Simulation summary

| Compound | Symmetry | Case | Theory | Result |
|---|---|---|---|---|
| ordered As2S1.5Se1.5 | - | 2D form, +2% biaxial strain in its plane | PBE | average nearest-neighbor distance ⟨d_NN⟩ 2.433 Å; distance between the outermost atomic planes 5.577 Å; minimum first-shell coordination distance d_min of S 2.253 Å; distance from sulfur to the furthest atom in its first coordination sphere 2.551 Å |
| Li2H2OSe | Pm | on the lattice of Li2H2OS | PBE+D3(BJ) | average nearest-neighbor distance ⟨d_NN⟩ 1.455 Å; average distance from the Se site to the atoms in its nearest-neighbour shell 1.497 Å |
| olivine-type Mg2SnS4 | - | +2.4% uniaxial strain along [010], other dimensions held | PBE | average nearest-neighbor distance ⟨d_NN⟩ 2.465 Å; minimum first-shell coordination distance d_min of Sn 2.396 Å; distance from tin to the furthest atom in its first coordination sphere 2.435 Å |
| AgInBi | Imm2 | +2% uniaxial strain along [010], other dimensions held | r2SCAN | average nearest-neighbor distance ⟨d_NN⟩ 3.141 Å; minimum first-shell coordination distance d_min of Bi 3.202 Å; distance from bismuth to the furthest atom in its first coordination sphere 3.593 Å |
| SbO2 | Fm-3m | on the lattice of BiO2 | PBEsol | average nearest-neighbor distance ⟨d_NN⟩ 2.355 Å; mean bond length between the Sb site and its 8 nearest neighbours 2.355 Å |
| BP | - | sheet | PBE | average nearest-neighbor distance ⟨d_NN⟩ 1.855 Å; distance between the outermost atomic planes 0.000 Å; lattice constant a 3.212 Å; mean bond length between the P site and its 3 nearest neighbours 1.855 Å |
| WSeTe | - | sheet, +2.4% biaxial strain in its plane | r2SCAN | average nearest-neighbor distance ⟨d_NN⟩ 2.625 Å; distance between the outermost atomic planes 3.401 Å; minimum first-shell coordination distance d_min of Se 2.574 Å; distance from selenium to the furthest atom in its first coordination sphere 2.574 Å |
| RuCoPdNi | Pmmm | +3% biaxial strain in the (001) plane, other dimensions held | PBE | average nearest-neighbor distance ⟨d_NN⟩ 2.664 Å; minimum first-shell coordination distance d_min of Ni 2.664 Å; distance from nickel to the furthest atom in its first coordination sphere 2.749 Å |
| HfTi2O6 | C2 | +4.5% shear strain between [010] and [100] | PBEsol | average nearest-neighbor distance ⟨d_NN⟩ 1.821 Å; minimum first-shell coordination distance d_min of O 1.801 Å; distance from oxygen to the furthest atom in its first coordination sphere 1.952 Å |
| ordered Mg0.5Zn0.5O | R-3m | +1.2% shear strain between [11-20] and [1-100] | PBE | average nearest-neighbor distance ⟨d_NN⟩ 2.131 Å; minimum first-shell coordination distance d_min of Mg 2.114 Å; distance from magnesium to the furthest atom in its first coordination sphere 2.147 Å |
| In3GaAl2Sb6 | Cm | +2.4% uniaxial strain along [100], other dimensions held | PBEsol | average nearest-neighbor distance ⟨d_NN⟩ 2.727 Å; minimum first-shell coordination distance d_min of In 2.797 Å; distance from indium to the furthest atom in its first coordination sphere 2.861 Å |
| VO2 | - | 2D form | PBEsol | average nearest-neighbor distance ⟨d_NN⟩ 1.931 Å; distance between the outermost atomic planes 2.006 Å; lattice constant a 2.857 Å; mean bond length between the O site and its 3 nearest neighbours 1.931 Å |